Crystal; Space group; Method; Remark; Mean electron effective mass [m_e]
PSeCl; No. 156; rVV10; -; 0.38
Ga₂TeSe; No. 160; TASK; doubtful; 0.20
MgCd₆SeTe₆; No. 160; HSE06 hybrid DFT; -; 0.11
Be₃Zn₂Se₂Te₃; No. 160; r2SCAN meta-GGA; -; 0.21
Ba₄Si₂SeS₇; No. 1; rev-vdW-DF2; -; 0.85
TlTeS; No. 1; WC; -; 0.18
Ba₂ZnCd₃O₆; No. 5; r2SCAN meta-GGA; -; 0.28
Sc₂CF₂; No. 166; r2SCAN+D3(BJ); -; 0.68
YGeNO2; Imma; DFT (PBEsol); -; 0.74
MgZn₆Se₆Te; No. 160; DFT (PBEsol); doubtful: the gap is so narrow that the bands may be inverted; 0.09
TlGeI3; R-3; DFT (PBEsol); doubtful; 0.54
Al4PAs2Sb; Pmm2; r2SCAN meta-GGA; -; 0.29
RbLiH₂I₄; No. 23; HSE06 hybrid DFT; -; 0.36
Sb₆O₈S; No. 148; AM05; -; 0.78
Na2H4O2BrI; Pmm2; r2SCAN meta-GGA; -; 0.37
MgZr₂O₅; No. 63; DFT (PBEsol); -; 1.48